First-principles data

1. GaMg4Ba5 (No. 123): PBEsol (remark: without LO-TO splitting) highest optical phonon frequency at Γ 160 cm-1